{"formula": "amorphous indium gallium zinc oxide with an atomic ratio of In:Ga:Zn = 1:4:1", "case": "O atom (bonded to 2 In and 1 Ga at 1.87 to 2.15 Å), sample 5, generated by quenching, no defect introduced", "xc": "r²SCAN", "remark": "such values missed their lab check; a learned potential made the glass", "NQCC C_Q for ¹⁷O [MHz]": 6.94, "quadrupolar asymmetry parameter η_Q": 0.33}
{"formula": "amorphous indium gallium zinc oxide with an atomic ratio of In:Ga:Zn = 1:3:2", "case": "O atom (bonded to 1 In and 3 Zn; to 1 In and 2 Zn without the defect; 3.78 Å from the defect) at an O vacancy holding one H (charge -1; as H on metal; the missing O was bonded to 2 Ga and 1 Zn; nearest metals Ga at 1.5 Å, Ga at 1.7 Å, Zn at 2.3 Å, Ga at 3.2 Å and Ga at 3.3 Å)", "xc": "HSE06 on r2SCAN geometries", "remark": "such values missed their lab check; a learned potential made the glass; metals trap two of the electrons, and in HSE06 such forms are almost never as stable as charge +1", "NQCC C_Q for ¹⁷O [MHz]": -2.89}
{"formula": "amorphous indium zinc oxide with an atomic In:Zn ratio of 5:1", "case": "O atom (bonded to 3 In; 2.52 Å from the defect) at interstitial H (charge -1; as H on metal; nearest metals In at 1.7 Å, In at 1.8 Å, In at 2.7 Å, Zn at 3.4 Å and Zn at 3.6 Å)", "xc": "r²SCAN", "remark": "such values missed their lab check; a learned potential made the glass; usually not the lowest form at this charge", "NQCC C_Q for ¹⁷O [MHz]": 4.56, "quadrupolar asymmetry parameter η_Q": 0.81}
{"formula": "amorphous indium zinc oxide with an atomic In:Zn ratio of 1:5", "case": "O atom (bonded to 1 In and 2 Zn; to 1 In and 3 Zn without the defect; 2.71 Å from the defect) at an O vacancy holding two H (charge 0; as two H on metals; the missing O was bonded to 4 Zn; nearest metals Zn at 1.7 Å, Zn at 2.0 Å, Zn at 2.1 Å, Zn at 2.6 Å and In at 3.1 Å)", "xc": "r²SCAN", "remark": "such values missed their lab check; a learned potential made the glass", "NQCC C_Q for ¹⁷O [MHz]": 4.26, "quadrupolar asymmetry parameter η_Q": 0.36}